## VSn2 in P6222, (0001) surface, 12.1 Å film
PBEsol results
remark: doubtful
surface energy: 1.03 J/m²

## (100) tetragonal zircon BiVO4 surface, 11.0 Å thick
r²SCAN results
surface energy: 0.38 J/m²

## NaCd4P3 in R-3m, (11-20) surface, 8.6 Å film
PET-OMat-S (machine-learned potential) results
surface energy: 0.45 J/m²

## (110) cubic LaPt surface in Fm-3m, No. 225, 12.6 Å thick
r²SCAN results
surface energy: 1.07 J/m²

## (10-11) hexagonal BaFe2H6 surface in P6/mmm, No. 191, 9.2 Å thick
PET-OMat-S (machine-learned potential) results
surface energy: 0.56 J/m²

## (10-10) trigonal Ba3Se2Po surface in P-3m1, No. 164, 4.1 Å thick
HSE06 results
surface energy: 0.59 J/m²

## (010) orthorhombic Pt6Ge3Si surface in Amm2, No. 38, 7.0 Å thick
PET-OMat-S (machine-learned potential) results
surface energy: 0.96 J/m²

## (100) orthorhombic PbCd4Te5 surface in Imm2, No. 44, 4.6 Å thick
HSE06 results
surface energy: 0.17 J/m²